Relaxed structures from a DFT study of the aqueous equilibrium [Hf(OH)4(H2O)2] + C4H7NO4 ⇌ [Hf(C4H5NO4)(OH)2(H2O)3] + H2O; ligand, in any protonation state: iminodiacetate

They can include metastable forms and fragments. Learned potentials proposed many of the starting structures.

A dissolved species (4 C, 11 H, 1 Hf, 1 N and 8 O atoms, singlet), relaxed in B3LYP-D4 in a continuum of water:
25
pbc="F F F"
Hf 0.444 0.467 0.853
N -0.74 -0.598 -0.943
C 0.112 -1.565 -1.647
C 1.557 -1.081 -1.623
O 1.826 -0.197 -0.718
O 2.391 -1.545 -2.406
C -2.044 -1.107 -0.499
C -2.586 -0.203 0.6
O -1.702 0.548 1.175
O -3.778 -0.231 0.915
H -0.915 0.186 -1.58
H 0.083 -2.526 -1.109
H -0.215 -1.747 -2.681
H -1.907 -2.108 -0.06
H -2.771 -1.193 -1.32
O 0.325 1.855 2.353
O 2.589 1.11 1.363
O 0.215 2.239 -0.611
O 0.614 -1.284 1.785
H -0.564 2.047 2.681
H 3.252 1.102 0.653
H 2.702 1.934 1.864
H 0.762 2.289 -1.411
H 0.151 3.141 -0.258
H 0.2 -1.532 2.623

A dissolved species (4 C, 13 H, 1 Hf, 1 N and 9 O atoms, singlet), relaxed in B3LYP-D4 in a continuum of water:
28
pbc="F F F"
Hf 0.744 -0.464 0.263
N -1.635 -0.086 -0.276
C -1.727 0.367 -1.669
C -0.541 1.264 -2.004
O 0.49 1.121 -1.236
O -0.58 2.036 -2.967
C -2.269 0.827 0.687
C -1.487 0.905 1.99
O -0.263 0.508 1.93
O -2.013 1.372 3.008
H -2.064 -1.007 -0.191
H -1.662 -0.506 -2.335
H -2.672 0.888 -1.889
H -2.273 1.849 0.275
H -3.316 0.555 0.891
O 2.674 -0.494 -1.133
O 0.359 -1.951 -1.087
O 2.088 1.409 0.861
O 2.095 -1.352 1.516
O -0.545 -2.104 1.393
H 3.523 -0.397 -0.672
H 2.645 0.235 -1.776
H 1.036 -2.082 -1.764
H 2.09 2.078 0.156
H 3.022 1.221 1.046
H 3.024 -1.083 1.53
H -0.311 -2.998 1.095
H -0.432 -2.106 2.357

A dissolved species (4 C, 9 H, 1 Hf, 1 N and 7 O atoms, singlet), relaxed in B3LYP-D4 in a continuum of water:
22
pbc="F F F"
Hf -0.013 -1.142 -0.892
N 0.238 1.044 0.174
C -0.921 1.877 -0.2
C -2.137 1.049 -0.601
O -3.259 1.553 -0.629
O -1.889 -0.179 -0.949
C 0.441 0.865 1.624
C -0.08 -0.478 2.127
O -0.258 -1.383 1.217
O -0.264 -0.667 3.33
H 1.079 1.47 -0.22
H -1.199 2.578 0.601
H -0.656 2.475 -1.086
H 1.522 0.871 1.834
H -0.013 1.68 2.207
O -0.658 -2.924 -1.476
O 0.76 -0.363 -2.544
O 2.104 -1.507 -0.273
H 1.337 0.385 -2.743
H 2.812 -1.642 -0.924
H -1.284 -3.561 -1.107
H 2.338 -2.002 0.53

A dissolved species (4 C, 13 H, 1 Hf, 1 N and 9 O atoms, singlet), relaxed in B3LYP-D4 in a continuum of water:
28
pbc="F F F"
Hf -0.723 1.889 1.288
N 0.516 -0.87 -1.963
C 1.807 -0.371 -1.409
C 1.634 0.986 -0.729
O 0.416 1.316 -0.47
O 2.635 1.641 -0.438
C 0.293 -2.341 -1.884
C -0.13 -2.792 -0.478
O 0 -4.001 -0.22
O -0.615 -1.909 0.298
H -0.238 -0.382 -1.45
H 2.554 -0.325 -2.21
H 2.158 -1.075 -0.641
H 1.207 -2.855 -2.206
H -0.517 -2.592 -2.583
O -1.875 3.277 0.414
O 0.342 -0.048 1.962
O 0.825 3.039 1.864
O -1.661 1.815 3.065
O -2.122 0.312 0.333
H -2.726 3.128 -0.019
H -1.467 1.239 3.816
H -2.981 0.18 0.763
H 0.124 -0.839 1.402
H 1.627 3.043 1.318
H 0.427 -0.567 -2.942
H -1.707 -0.585 0.236
H 0.196 -0.315 2.883

A dissolved species with 12 outer waters (4 C, 35 H, 1 Hf, 1 N and 20 O atoms, singlet), relaxed in B3LYP-D4 in a continuum of water:
61
pbc="F F F"
Hf 0.023 -0.091 0.077
N -1.294 -0.926 -1.758
C -0.522 -1.828 -2.622
C 0.939 -1.403 -2.59
O 1.301 -0.762 -1.537
O 1.715 -1.678 -3.519
C -2.577 -1.445 -1.273
C -3.006 -0.646 -0.054
O -2.107 0.159 0.42
O -4.119 -0.794 0.46
H -1.488 -0.077 -2.31
H -0.569 -2.852 -2.218
H -0.896 -1.851 -3.656
H -2.456 -2.492 -0.956
H -3.37 -1.413 -2.037
O 0.011 0.816 1.948
O 2.143 0.554 0.547
O 0.027 1.843 -1.086
O 0.047 -1.999 0.728
H -0.859 1.004 2.327
H 2.935 -0.013 0.327
H 2.251 0.858 1.462
H 0.86 1.994 -1.608
H -0.187 2.678 -0.566
H -0.425 -2.217 1.559
O -3.419 -0.782 3.31
H -3.715 -0.737 2.378
H -2.606 -1.337 3.297
O -0.709 3.945 0.324
H -0.057 4.161 1.008
H -1.477 3.54 0.811
O 1.208 -0.83 3.699
H 0.816 -0.144 3.087
H 1.417 -0.364 4.522
O -2.824 2.673 1.431
H -2.664 1.796 1.021
H -2.752 2.476 2.395
O 3.979 -0.14 -2.654
H 3.284 -0.722 -3.035
H 4.078 -0.48 -1.742
O 2.522 -2.571 1.77
H 2.373 -2.008 2.555
H 1.665 -2.46 1.286
O 2.242 2.021 -2.648
H 2.735 2.849 -2.748
H 2.922 1.304 -2.564
O -1.575 1.557 -3.461
H -0.802 1.333 -4.03
H -1.155 1.884 -2.643
O -2.674 1.749 4.038
H -1.778 1.696 4.402
H -2.919 0.814 3.811
O 0.812 1.022 -4.832
H 1.354 1.425 -4.115
H 1.037 0.078 -4.791
O 4.133 -1.155 0.098
H 4.964 -0.936 0.547
H 3.651 -1.774 0.713
O -1.08 -2.303 3.305
H -0.27 -1.841 3.633
H -1.097 -3.16 3.757

A dissolved species with 12 outer waters (4 C, 35 H, 1 Hf, 1 N and 20 O atoms, singlet), relaxed in B3LYP-D4 in a continuum of water:
61
pbc="F F F"
Hf -0.331 -0.663 0.395
N -1.612 -2.085 -1.046
C -0.793 -3.149 -1.634
C 0.611 -2.61 -1.851
O 0.902 -1.544 -1.194
O 1.407 -3.202 -2.597
C -2.864 -2.51 -0.416
C -3.366 -1.363 0.446
O -2.469 -0.508 0.793
O -4.555 -1.295 0.791
H -1.867 -1.43 -1.802
H -0.718 -3.988 -0.924
H -1.208 -3.538 -2.577
H -2.668 -3.367 0.248
H -3.632 -2.81 -1.145
O -0.406 0.641 2.03
O 1.762 0.162 0.579
O -0.691 1.047 -1.037
O 0.016 -2.29 1.535
H -1.278 1.039 2.227
H 2.411 0.12 -0.183
H 1.838 1.057 0.963
H 0.078 1.309 -1.625
H -0.989 1.893 -0.579
H 0.041 -2.139 2.5
O 4.878 2.435 -0.565
H 5.195 2.273 0.336
H 4.506 1.572 -0.867
O 2.378 -3.579 0.917
H 1.532 -3.11 1.121
H 2.73 -3.113 0.144
O 1.12 2.73 1.691
H 1.48 3.087 2.516
H 0.508 1.968 1.944
O 2.341 3.587 -0.674
H 3.269 3.268 -0.577
H 1.893 3.301 0.152
O 1.407 1.828 -2.465
H 1.238 2.234 -3.328
H 1.74 2.559 -1.87
O -1.351 3.263 0.258
H -0.49 3.39 0.703
H -1.938 2.948 0.987
O -5.169 1.036 2.087
H -4.963 0.167 1.655
H -5.599 0.807 2.925
O -2.545 0.101 -2.919
H -3.45 0.279 -2.622
H -1.974 0.58 -2.28
O 3.953 -2.252 -2.335
H 4.409 -2.342 -3.185
H 3.041 -2.613 -2.485
O -2.745 2.231 2.417
H -3.643 1.818 2.33
H -2.804 2.834 3.173
O 0.16 -1.002 4.137
H -0.635 -1.071 4.685
H -0.063 -0.323 3.448
O 3.467 0.265 -1.454
H 3.678 -0.627 -1.833
H 2.826 0.693 -2.063

A dissolved species with 12 outer waters (4 C, 37 H, 1 Hf, 1 N and 21 O atoms, singlet), relaxed in B3LYP-D4 in a continuum of water:
64
pbc="F F F"
Hf 0.107 0.382 0.19
N -2.166 1.24 -0.148
C -2.341 1.632 -1.553
C -1.028 2.17 -2.102
O 0.019 1.84 -1.441
O -0.995 2.855 -3.139
C -2.474 2.317 0.808
C -1.622 2.183 2.06
O -0.557 1.485 1.924
O -1.931 2.754 3.118
H -2.801 0.457 0.05
H -2.594 0.741 -2.145
H -3.147 2.367 -1.696
H -2.217 3.292 0.365
H -3.543 2.345 1.071
O 1.951 -0.001 -1.251
O -0.589 -1.043 -1.146
O 1.624 2.112 0.625
O 1.466 -0.633 1.473
O -1.255 -1.013 1.403
H 2.552 -0.718 -0.942
H 2.51 0.794 -1.442
H -0.331 -0.897 -2.076
H 2.292 2.329 -0.064
H 2.076 2.033 1.493
H 1.017 -1.257 2.061
H -1.214 -1.988 1.238
H -1.229 -0.903 2.39
O 0.038 1.551 4.869
H 0.856 1.506 4.327
H -0.589 2.076 4.324
O -1.196 -0.81 4.098
H -0.718 -0.004 4.42
H -0.721 -1.558 4.489
O 1.662 3.453 -3.673
H 0.705 3.27 -3.494
H 1.722 4.415 -3.773
O -4.415 -0.78 0.245
H -3.871 -1.47 -0.214
H -4.361 -1.012 1.184
O 0.81 -3.364 -0.907
H 1.693 -3.115 -0.563
H 0.328 -2.495 -0.978
O 0.737 -0.735 -3.713
H 1.319 -0.441 -2.984
H 0.903 -1.702 -3.78
O 2.313 1.263 3.175
H 2.077 0.461 2.631
H 3.205 1.103 3.516
O 3.121 -2.091 0.047
H 4.025 -2.195 0.38
H 2.606 -1.583 0.741
O 1.087 -3.516 -3.651
H 1.98 -3.816 -3.876
H 1.038 -3.566 -2.665
O 3.127 2.397 -1.64
H 4.069 2.567 -1.783
H 2.637 2.834 -2.388
O -2.798 -2.559 -1.072
H -2.001 -1.964 -1.146
H -2.518 -3.199 -0.393
O -1.14 -3.723 0.978
H -0.344 -3.789 0.397
H -0.963 -4.283 1.748

A dissolved species with 12 outer waters (4 C, 37 H, 1 Hf, 1 N and 21 O atoms, singlet), relaxed in B3LYP-D4 in a continuum of water:
64
pbc="F F F"
Hf -0.139 -0.144 -0.202
N -2.553 -0.193 -0.779
C -2.727 0.152 -2.195
C -1.651 1.134 -2.622
O -0.625 1.205 -1.864
O -1.77 1.796 -3.673
C -3.345 0.637 0.142
C -2.571 0.975 1.405
O -1.299 0.837 1.346
O -3.167 1.409 2.406
H -2.808 -1.172 -0.646
H -2.593 -0.751 -2.809
H -3.725 0.557 -2.419
H -3.579 1.601 -0.336
H -4.303 0.164 0.406
O 1.744 -0.063 -1.555
O -0.254 -1.827 -1.427
O 0.846 1.937 0.201
O 1.293 -0.687 1.216
O -1.179 -1.809 1.055
H 2.568 -0.491 -1.192
H 2.008 0.841 -1.851
H 0.317 -1.762 -2.205
H 1.332 2.319 -0.566
H 1.449 2.017 0.981
H 2.16 -0.273 1.106
H -0.915 -2.708 0.758
H -0.995 -1.813 2.029
O 0.086 -4.127 0.058
H 0.783 -3.932 0.722
H 0.161 -3.403 -0.606
O 2.528 2.103 2.355
H 2.024 1.57 3.022
H 2.688 2.968 2.76
O 2.158 2.575 -2.124
H 1.597 2.874 -2.888
H 3.017 3.011 -2.217
O 0.492 3.304 -4.139
H -0.324 2.759 -4.009
H 0.822 3.06 -5.018
O 0.956 0.342 3.734
H 0.927 -0.021 2.813
H 0.129 0.865 3.87
O -3.985 1.535 -5.306
H -4.045 0.595 -5.535
H -3.203 1.595 -4.709
O -0.462 -2.208 3.688
H -0.058 -1.365 3.976
H 0.305 -2.71 3.335
O 4.644 0.624 1.384
H 3.908 1.166 1.758
H 5.056 0.2 2.152
O 3.997 -1.158 -0.58
H 3.78 -2 -0.151
H 4.245 -0.549 0.162
O 1.681 -3.152 2.12
H 2.608 -3.285 2.368
H 1.616 -2.216 1.768
O -2.534 -3.249 -1.832
H -2.482 -3.97 -1.189
H -1.682 -2.754 -1.715
O -1.287 1.841 4.364
H -2.002 1.692 3.694
H -1.659 1.533 5.204
